DFT results

tetragonal Ag3PSe4 (I-42m, No. 121) | DFT-HSE06 | median energy of the optical transitions: 5.265 eV
monoclinic TiZrS4 (C2/c, No. 15) | LC-ωPBE | median energy of the optical transitions: 9.864 eV
tetragonal Bi2OS2 (P4/nmm, No. 129) | EV93 | median energy of the optical transitions: 3.399 eV
NaCl-type CdS | DFT-HSE06 | median energy of the optical transitions: 5.556 eV